Simulation summary

Q: What does MACE-MPA-0 (machine-learned potential) give for TaNb₄ (space group I4/m, tetragonal)?
A: The lowest zone-center optical phonon frequency (negative if imaginary) is 115.4 1/cm.

Q: What does EAM (force field) give for Fe₆PtPdAg₂ (space group P4mm, tetragonal) (remark: doubtful: it relaxed to a cell whose proportions differ from the given one's by over 8%)?
A: The lowest zone-center optical phonon frequency (negative if imaginary) is 49.10 1/cm.

Q: What does PET-OMAD-S (machine-learned potential) give for PtPdHgIn (space group Pmmm, orthorhombic)?
A: The lowest zone-center optical phonon frequency (negative if imaginary) is 70.59 1/cm.

Q: What does SevenNet-0 (machine-learned potential) give for Li2YbYF8 (space group I-4)?
A: The lowest zone-center optical phonon frequency (negative if imaginary) is 92.13 1/cm.